DFT results

Cu2 Ga2 Mg1 Ti1 [P-3m1] was studied in GGA-PBEsol, where its softest optical mode frequency at q = 0 (negative if unstable) equals 108.2 1/cm, its basal-plane ρe-ph at 300 K equals 13.24 μΩ cm, its phonon-induced electrical resistivity in the c direction at 300 K equals 12.99 μΩ cm, its λe-ph equals 0.231 and its mean free path of electrons at 300 K equals 10.74 nm.